DFT results

a-Al2O3 with an OH site density of 7.2 sites/nm², reaction O-H* + MoOF4 → O-MoOF3* + HF, 1.11 nm² cell by r2SCAN+rVV10 (remark: one patch of a glass that a learned potential made; other bonds change too; the slab has a lower form) => Bader charge of the reacting O atom at the transition state -1.23 e, Bader charge of the reacting H atom at the transition state 0.67 e, Bader charge of the reacting Mo atom at the transition state 2.98 e, Bader charge of the reacting F atom at the transition state -0.76 e
InGaZnO4 in the amorphous state, Ga atom (bonded to 4 O; 3.72 Å from the defect) at interstitial H (charge -1; as a hydroxyl; nearest metals Ga at 2.6 Å, Zn at 2.6 Å, Zn at 2.7 Å, In at 3.0 Å and Ga at 3.2 Å) by LAK on r2SCAN geometries (remark: such values missed their lab check; a learned potential made the glass; it may ionize in a larger cell; metals trap two of the electrons, and in HSE06 such forms are almost never as stable as charge +1; includes a lasting rearrangement of the glass) => ⁷¹Ga quadrupolar coupling constant C_Q 22.6 MHz
hydroxylated m-HfO2(-111) slab with 2.3 singly coordinated and 2.3 bridge-bonded OH groups per nm² of surface, C atom (bonded to 2 F and C) of intact adsorbed hexafluorobutadiene, coverage 0.76 per nm² by r2SCAN ΔSCF on r2SCAN+rVV10 geometries (remark: not checked against measurements; a bond of the surface opens) => C 1s binding energy shift relative to C bonded to 2 F and C in gas-phase C4F6 -1.62 eV, C 1s chemical shift in the initial-state approximation, referenced to carbon bonded to 2 F and one C in the free C4F6 molecule -0.47 eV, C 1s BE shift due to final-state effects (ref. C bound to 2 F and C in C4F6 vapour) -1.15 eV
sinoite (disilicon dinitride oxide), Si-site Ce by r²SCAN => closest cerium–oxygen distance, charge state -3 2.17 Å, displacement of Ce from the lattice site in charge state -3 0.86 Å
gas-phase dissociation Mo(EtCp)(CO)(NO) → Mo(EtCp)(NO) + CO by B2GP-PLYP-D3(BJ)//ωB97X-D3(BJ) (remark: not checked against measurements; the double hybrid and the other functionals disagree; a ground state's spin is unsure; spin-contaminated) => bond dissociation energy D_0 3.19 eV
ferroelectric o-phase (Pca21) Hf0.5Zr0.5O2 (001) layer between two grounded Ti-terminated TiN (111) contacts, 8 cation planes thick, ordered alloy, rock-salt TiN strained to fit the film, abrupt single-domain model, polarization counted from cubic fluorite, polarized from bottom to top, with one O vacancy between cation planes 3 and 4 from the bottom, on a site that is fourfold in the bulk, one per 79 Å², neutral cell, planes counted from the interface that the polarization points away from by r2SCAN+rVV10 (remark: not checked against measurements; the film became distorted at an interface) => layer-resolved density of states at EF for cation layer 1 0.24 per eV per cation, layer-resolved density of states at EF for cation layer 2 0.014 per eV per cation, layer-resolved density of states at EF for cation layer 3 0.0020 per eV per cation, layer-resolved density of states at EF for cation layer 4 0.00054 per eV per cation, layer-resolved density of states at EF for cation layer 5 0.0014 per eV per cation, layer-resolved density of states at EF for cation layer 6 0.016 per eV per cation
an O vacancy near the interface of SiO2 on the polar faces of 4H-SiC, 3.4 Å into the amorphous SiO2 from interface 1, the Si face, (0001), of 4H-SiC against SiO2, at a site bonded to 2 Si by HSE (remark: one site in one model) => net spin magnetic moment in charge state +1 1 Bohr magnetons, closest Si–Si distance across the vacancy at charge +1 4.52 Å, max. Hirshfeld spin per atom (Si, q = +1) 0.67 Bohr magnetons
hydrogenated amorphous SiCN with 39 atomic percent hydrogen (simulated as Si36N22C28H54), reaction Si-H + CH3OH → Si-OCH3 + H2 of one molecule with one Si-H bond, at one 1.49 Å bond picked as typical, with the attacked Si bonded to 1 H, 2 N and 1 C, and the leaving H to 1 Si by PBE0-D3(BJ) on r2SCAN+rVV10 geometries (remark: the glass is a bond-switching model) => calculated Eg(Γ) before the molecule arrives 5.67 eV, calculated Γ-point band gap of the supercell in the pre-reaction complex 5.70 eV, calculated gamma-point energy gap of the simulation cell at the TS geometry 5.57 eV, calculated Γ-point electronic gap of the cell in the reaction's final state 5.67 eV